Crystal & Space group & Case & Method & Remark & Result \\
\hline
amorphous In-Ga-Zn-O (In:Ga:Zn = 2:3:1) & - & O atom (bonded to 2 Ga; 3.94 Å from the defect) at interstitial H (charge -1; as a hydroxyl; nearest metals Ga at 2.3 Å, Zn at 2.5 Å, Zn at 2.8 Å, Ga at 2.9 Å and In at 2.9 Å) & r²SCAN & such values missed their lab check; a learned potential made the glass; it may ionize in a larger cell; metals trap two of the electrons, and in HSE06 such forms are almost never as stable as charge +1 & quadrupole coupling C_Q of ¹⁷O 5.23 MHz; field-gradient asymmetry η 0.76 \\
transformation of SiH$_{2}$(NH$_{2}$)$_{2}$ plus H$_{2}$O$_{2}$ into SiH(OH)(NH$_{2}$)$_{2}$ plus H$_{2}$O under aqueous conditions & - & undissociated molecules at 1 mol/L in pure water, no explicit solvent & ωB97M-V/C-PCM//B3LYP-D4 & checked against only a few measurements & Gibbs energy of reaction at 25 °C -443.2 kJ/mol \\
bare Cu(111) & - & surface Cu atom (bonded to H and 9 Cu; 0.1 Å above the adsorbate-free surface's top heavy atom; one of 3 alike) beside the adsorbed product of the step BH3 → BH2* + H*, coverage 1.14 per nm² & r2SCAN+rVV10 & the product may have lower forms & bond length Cu-H 1.73 Å; shortest bond length Cu-Cu 2.51 Å; longest bond length Cu-Cu 2.55 Å \\
aqueous-phase scission of the silicon–oxygen bond in Si(OSiH$_{3}$)$_{2}$(OCH$_{3}$)-OSiH$_{3}$ (a molecular model for SiO$_{2}$) by H$_{3}$PO$_{4}$ & - & 3 further explicit waters, etchant at 1 mol/L, associative path & r2SCAN-D4/SMD//B3LYP-D4 & this method missed its lab check & Gibbs energy of the product complex relative to the separated reactants (25 °C) 23.3 kJ/mol \\
gaseous Hacac & - & name: acetylacetone (enol) & G0W0@ωB97X-D3(BJ)//ωB97X-D3(BJ) & - & binding energy of occupied level 1 (counted from the highest, with levels of like energy grouped) 9.2 eV; binding energy of occupied level 2 (counted from the highest, with levels of like energy grouped) 10.0 eV; binding energy of occupied level 3 (counted from the highest, with levels of like energy grouped) 12.7 eV; binding energy of occupied level 4 (counted from the highest, with levels of like energy grouped) 13.2 eV; binding energy of occupied level 5 (counted from the highest, with levels of like energy grouped) 13.7 eV; binding energy of occupied level 6 (counted from the highest, with levels of like energy grouped) 14.6 eV \\
A-lanthanum oxide & - & Ti on the La site (TiLa), net spin 0 μB at charge -1 and 1 μB at charge -2 & r²SCAN & the spin is unsure & mass-weighted displacement ΔQ between the charge states (-1/-2) 2.67 amu^½ Å; largest displacement of an atom between the charge states (-1/-2) 0.34 Å \\
4-atom Pd cluster on clean Si(100), p(2×2) asymmetric-dimer reconstruction & - & lowest form found, unreacted with the surface & rev-vdW-DF2 & the same calculation in r2SCAN+rVV10 missed its lab check; an atom lies within the surface; may include a change of the surface itself; includes the cost of raising sunken adatoms to the surface; the intact adatom is only metastable; rests on an intact structure that is metastable against reacting with the surface; the flat form isn't level & energy to detach one atom as an isolated adatom 0.41 eV \\
HfO$_{2}$($\bar{1}$11) (monoclinic, hydroxylated, terminal OH 2.3/nm², bridging OH 2.3/nm²) & - & band of the antisymmetric Mo-F stretch of F bonded to Mo (one mode per cell) at the reacting site after the step O-H* + MoF6 → O-MoF5* + HF, 1.3 nm² cell & PBEsol & other bonds also changed, which the equation doesn't show; the product may have lower forms & mean length of the stretching bonds 1.843 Å \\
bixbyite indium oxide & - & O–H defect pair (O$_\text{i}$–H$_\text{i}$), net spin 1 μB at charge 0 and 0 μB at charge -1 & HSE06 & one charge is never the lowest (negative U); the host also self-traps holes; from an extrapolated curve; such barriers missed their lab check, and real ones can be far lower & classical capture barrier from the configuration-coordinate curves (hole capture at charge -1) 0.09 eV \\
clean Mo(110) & - & band of the twist of CH2 bonded to C and three Mo (mixed with the twist of CH2 bonded to C and two Mo; one mode per cell) at the reacting site after the step Et* → CH2=CH2* + H* (earlier: Et is adsorbed alone), 1.1 nm² cell & rev-vdW-DF2 & not checked against measurements; the product may have lower forms & infrared intensity (per cell, field normal to the surface) 0.8 km/mol \\
a shorted capacitor of polar (Pca21) Hf0.5Zr0.5O2 (001) between Mo(110) electrodes & - & 8 cation planes thick, ordered alloy, bcc Mo strained to fit the film, abrupt single-domain model, polarization counted from cubic fluorite, with Mo in place of all the outermost cations and 1 O added for each outermost cation at its top interface & r2SCAN+rVV10 & not checked against measurements & voltage on the top electrode that makes both polarities equally stable (to first order) 1.09 V \\
mercury substituted into the Σ9 (221)[1$\bar{1}$0] symmetric tilt grain boundary of fcc aluminum & - & one Hg atom per 0.48 nm² of boundary, pulled along its normal at 0 K with the lateral lattice held, 80-site bicrystal 5.6 Å across at its narrowest with boundaries 14 Å apart & r²SCAN & not checked against measurements; a rearranged structure's, as it gave way in part first, so it may depend much on the loading steps; usually a few % past an instability & ideal tensile strength (the highest normal stress) 7.6 GPa \\
gaseous Si(OH)3(OMe) & - & name: trihydroxy(methoxy)silane & G0W0@ωB97X-D3(BJ)//ωB97X-D3(BJ) & - & binding energy of occupied level 7 (counted from the highest, with levels of like energy grouped) 15.8 eV; binding energy of occupied level 8 (counted from the highest, with levels of like energy grouped) 16.8 eV; binding energy of occupied level 9 (counted from the highest, with levels of like energy grouped) 18.1 eV; binding energy of occupied level 10 (counted from the highest, with levels of like energy grouped) 19.6 eV \\
Al_3 supported on the 0.5 ML (2×1) phase of O chemisorbed in the threefold hollows of W(110) & - & lowest form found, including any reaction with the surface & RPBE & the same calculation in r2SCAN+rVV10 missed its lab check; it reacts with the surface, and a lower structure may well be missing & binding energy per atom against isolated adatoms (positive if bound) 0.85 eV; energy per atom relative to the bulk metal -0.37 eV; binding energy per atom against free atoms (positive if bound) 3.53 eV \\
homogeneous gas-phase protolytic reaction between BBr$_{2}$Cl and HCl producing BBrCl$_{2}$ and HBr & - & - & PW6B95-D3(BJ)//ωB97X-D3(BJ) & - & reaction enthalpy at 298 K -11.4 kJ/mol \\
palladium & Fm$\bar{3}$m & I bound to a monovacancy, I next to 12 Pd & r²SCAN & run without spin, though r2SCAN would give the crystal moments; rough, from a coarse k-mesh & relaxation volume 7.4 Å³ \\